Calculated properties

gas-phase dissociation InMe3(C2H4)⁺ → InMe3⁺ + C2H4
functional: ωB97M-V//ωB97X-D3(BJ)
remark: not checked against measurements
dissociation energy at 0 K: 0.60 eV

a-SiO2 (4.1 OH/nm²), surface O atom (bonded to Si, and to In of the adsorbate; 0.5 Å below the adsorbate-free surface's top heavy atom; one of 2 alike) beside the adsorbed product of the step O-H* + (O)2InMe* → (O)3In* + CH4 (earlier: InMe3 binds at O-H and loses Me as CH4, then the grafted group loses Me as CH4 to another O-H), adsorbate coverage of 0.69 per nm²
functional: r2SCAN+rVV10
remark: one small patch, and a learned potential made the glass; the surface is metastable, as it has a lower form; the product may have lower forms
d(O–Si): 1.62 Å
O–In bond length to the adsorbate: 1.99 Å

Cu(acac)2 in the solid state, molecular solid crystallizing in P21/c, primitive cell containing 2 formula units
functional: PBE0-D4//rev-vdW-DF2
remark: the same calculation in rev-vdW-DF2 missed its lab check on differences between like compounds; melting and decomposition are ignored; this method overstates metal-organics' vapor pressures, on average over tenfold; a very soft mode may overstate the entropy and pressure
log10 of the vapor pressure in Pa at 25 °C: -3.9
log10 of the vapor pressure in Pa at 100 °C: 0.4
log10 of the vapor pressure in Pa at 150 °C: 2.4
log10 of the vapor pressure in Pa at 200 °C: 3.9
temperature at which the vapour pressure of the solid reaches 1 Torr: 416 K

cubic rhodium (#225), step along [010] on the (100) surface, 11-fold coordinated Rh atom (neighbors within 3.20 Å) on the stepped (701) surface with 13.2 Å wide terraces and unreconstructed single-layer steps
functional: DFT (PBEsol)
outward relaxation perpendicular to the vicinal surface relative to the bulk-terminated position: 0.03 Å
average bond length change relative to bulk: -0.8 %
centre of the occupied d band (εd − EF): -3.00 eV